DFT results

TcCsF6 (No. 166), biaxially strained by +3% in the (0001) plane
functional: GGA-PBEsol
E(ε) − E(0): 1.093 meV per atom
mean in-plane normal stress in the tension-positive convention: 0.565 GPa

Co5V4Sb5 (No. 82), biaxially strained by +1% in the (100) plane
functional: WC
remark: doubtful
directional harmonic mean hole mass ⟨1/mh*⟩⁻¹: 1.644 m_e

InCuAuHf (No. 216)
functional: MS2
remark: doubtful: it includes the strain energy of another functional's geometry
formation enthalpy: -0.34 eV per atom

Sc4ZrZn5 (P4/mmm)
functional: r2SCAN meta-GGA
V/N: 18.4 Å3/atom

MnBPb (P21/m), spins up-up-down-down
functional: DFT-LDA
net magnetization: 0.00 Bohr magnetons per atom

HP-clinoenstatite magnesium metasilicate
functional: mBEEF
E_onset (α = 10 μm⁻¹): 7.611 eV
R at 589 nm: 5.833 %
real part of the complex refractive index at 589 nm: 1.637
extinction coefficient κ (λ = 589 nm): 0.000
real part of the complex refractive index at 193 nm: 1.836
extinction coefficient κ (λ = 193 nm): 0.020
lab value: MgSiO3 (clinoenstatite): refractive index = 1.66 (at 589 nm, single listed index)

Zn2PdAgTi8 (No. 139), uniaxial strain ε = +1% along [001]
functional: r2SCAN-L
N(E) within ~0.4 eV of EF: 0.757 states/eV per atom

MnRb3O4 (No. 121)
functional: GGA-PBEsol
maximum local spin moment: 1.588 μ_B

V2Se3 (No. 167)
functional: PBEsol+DMFT
remark: not the ground state
max. long-lived d moment (PM state): 1.279 μ_B
maximum equal-time d-shell moment: 2.172 μ_B
quasiparticle mass renormalization: 2.782

Zn2PbO3 (No. 71), lattice fixed to that of BaZn2O3
functional: DFT-LDA
Voigt–Reuss–Hill shear modulus: 49.44 GPa
aggregate Young's modulus Y (VRH): 130.9 GPa
Poisson's ratio from the Hill-averaged bulk and shear moduli: 0.324
polycrystalline longitudinal sound velocity: 4.754 km/s
shear sound speed (polycrystalline): 2.424 km/s

MoNbAs3 (C2/m), -2.4% biaxial strain in the (100) plane, other dimensions held
functional: HSE06 hybrid DFT
N(E) within ~0.2 eV of EF: 0.360 states/eV per atom

Pt2TaSe3Te3 (No. 156), lattice fixed to that of VPt2Se3Te3
functional: r2SCAN+D3(BJ)
computed bandgap: 0.00 eV